With PBEsol+DMFT, we obtain for NiAl5 (space group I4/mcm) a computed band gap of 0.00 eV.
With HSE12, we obtain for Zr2Fe2Al (space group Immm) a density of states within about 0.2 eV of the Fermi level of 0.398 states/eV per atom, a shear modulus (Hill average) of 54.55 GPa, a Young's modulus (Hill average) of 147.0 GPa, a Poisson's ratio (Hill average) of 0.347, a longitudinal speed of sound in a polycrystal of 5.896 km/s and a transverse speed of sound in a polycrystal of 2.854 km/s.
Calculations on WCoPt (space group Imm2) (+1% uniaxial strain along [010]) with r²SCAN yield a longest distance from Pt to its first shell of neighbours of 2.719 Å and a mean transverse strain of -0.395 %.
With r²SCAN, we obtain for TiSi2O6 (space group C2) (remark: doubtful: two programs disagree under PBEsol) a mean linear thermal expansion coefficient at 300 K of 12.05 10⁻⁶/K.
With MACE-MPA-0 (machine-learned potential), we obtain for Sc4Nb3VSi4 (space group I-42m) (remark: doubtful: the cell is unstable against strain in DFT) a bulk modulus of 121 GPa.
With GGA-PBEsol, we obtain for SrMgAu2 (space group P4/mmm) a formation energy of -0.61 eV/atom.
Calculations on Rb2PdH6 (space group Fm-3m) with GGA-PBEsol (remark: without LO-TO splitting) yield a highest zone-center phonon of 1951 cm-1.
With HSE, we obtain for SrNi2Si2N (space group I4/mmm) a volume of 14.3 Å³/atom.
Calculations on Ca4MnFeN4 (space group Cm) with r²SCAN (remark: not the ground state; doubtful) yield a shear modulus (Hill average) of 47.30 GPa, a Young's modulus (Hill average) of 120.1 GPa, a highest zone-centre vibration of the computed cell of 684.5 cm⁻¹, an energy of mixing from Ca2FeN2 and Ca2MnN2 in the C2/m structure of -24.58 meV/atom, a Poisson's ratio (Hill average) of 0.269 and a longitudinal speed of sound in a polycrystal of 6.541 km/s.
With HSE, we obtain for ZrNiAuAl (space group P-3m1) (remark: without LO-TO splitting) a highest zone-center phonon of 324 cm-1.
Calculations on PbGe2Si7 (space group R3m) with r²SCAN yield a density of 4.091 g/cm³, a mean distance to the nearest neighbour of 2.389 Å, a lattice constant a of 3.972 Å, a lattice constant c of 48.94 Å and a mean distance from the Pb site to its 4 nearest neighbours of 2.593 Å.
Calculations on PbBiO2F (space group P2_1/m) with PBEsol+D3 yield a computed band gap of 2.17 eV.
Calculations on strontium nitride chloride (space group R-3m) (at the lattice parameters of Ba2NCl) with HSE yield a computed smallest direct gap of 2.431 eV.
Calculations on LiTiRhPb (space group F-43m) ([001] axis strained by +1%, remaining dimensions unchanged) with PET-OMat-S (machine-learned potential) yield an energy relative to the unstrained cell of 0.745 meV/atom and a uniaxial stress, positive in tension of 1.457 GPa.
Calculations on Ti2Nb3CN4 (space group P-6m2) with GGA-PBEsol yield a bulk modulus of 298 GPa.
With SG4, we obtain for NaRhS2 (space group P-3m1) (remark: doubtful) a static dielectric constant of 13.8.
Calculations on Mn3RuSn8 (space group P422) with MACE-MPA-0 (machine-learned potential) yield a shear modulus (Hill average) of 40.15 GPa, a Young's modulus (Hill average) of 100.2 GPa, a highest zone-centre vibration of the computed cell of 186.4 cm⁻¹, an energy of mixing from MnSn2 and RuSn2 in the I4/mcm structure of -16.35 meV/atom, a Poisson's ratio (Hill average) of 0.247 and a longitudinal speed of sound in a polycrystal of 3.802 km/s.
Calculations on ordered Ba2Sb0.5P0.5 (space group P4/mmm) with MACE-MPA-0 (machine-learned potential) yield a lowest optical phonon at the zone centre (negative if imaginary) of 43.69 cm⁻¹.
With HSE, we obtain for Sr2Al2O5 (space group C2/m) a computed smallest direct gap of 5.670 eV.
Calculations on YCuZnAl (space group R3m) with r²SCAN yield a resistivity times mean free path, ρλ (in the basal plane) of 11.93 10⁻¹⁶ Ω m² and a resistivity times mean free path, ρλ (along c) of 16.95 10⁻¹⁶ Ω m².
Calculations on HfTaB4 (space group P6/mmm) with AM05 yield a density of states within about 0.2 eV of the Fermi level of 0.207 states/eV per atom.
With r²SCAN+D3(BJ), we obtain for Ag2SrSnCl6 (space group R3) a volume of 27.1 Å³/atom.
With PET-OMat-S (machine-learned potential), we obtain for CaCd2Zn2Te5 (space group R3m) an elastic constant C11 of 48.13 GPa, an elastic constant C12 of 26.07 GPa, an elastic constant C13 of 21.99 GPa, an elastic constant C33 of 66.54 GPa and an elastic constant C44 of -6.37 GPa.
Calculations on PdPtAgGa (space group I4/mmm) with vdW-DF-cx yield a density of states within about 0.2 eV of the Fermi level of 0.272 states/eV per atom.
Calculations on R-niobia ([001] axis strained by -3%, remaining dimensions unchanged) with r²SCAN yield a mean distance to the nearest neighbour of 1.861 Å, a shortest distance from Nb to its first shell of neighbours of 1.793 Å and a longest distance from Nb to its first shell of neighbours of 2.198 Å.
Calculations on AuCd2GaO4 (space group I-42m) with r²SCAN yield a density of states within about 0.2 eV of the Fermi level of 0.306 states/eV per atom.
With PBEsol+DMFT, we obtain for TaNi2Al (space group Fm-3m) a largest lasting moment of a d shell in the paramagnet of 0.059 μB, a largest instantaneous moment of a d shell of 1.019 μB and a mass enhancement of the quasiparticles of 1.193.
With GGA-PBEsol, we obtain for Mo3Al (space group Cmcm) (at the lattice parameters of Ta3Al) (remark: doubtful: a control may not isolate what it is meant to, or may not be quite as described) a density of states within about 0.2 eV of the Fermi level of 0.590 states/eV per atom.
With PET-OMat-S (machine-learned potential), we obtain for TlMnF6 (space group R-3) (at the lattice parameters of TlCoF6) (remark: without LO-TO splitting) a highest zone-center phonon of 480 cm-1.
Calculations on ordered Mg0.5Cd0.5S0.5Te0.5 (space group P3m1) ([0001] axis strained by +1%, remaining dimensions unchanged) with PBEsol+D3(BJ) yield an energy relative to the unstrained cell of 0.667 meV/atom and a uniaxial stress, positive in tension of 0.760 GPa.
Calculations on Ba2MgF6 (space group I4/mmm) ((001) in-plane biaxial strain of +0.75%) with GGA-PBEsol yield a lowest optical phonon at the zone centre (negative if imaginary) of 71.14 cm⁻¹, a mean electronic relative permittivity of 2.554, a long-wavelength refractive index (mean over directions) of 1.598 and a birefringence (extraordinary less ordinary index) of -0.015.
Calculations on WTi4C5 (space group I4/m) with PET-OMAD-S (machine-learned potential) yield a volume of 9.9 Å³/atom.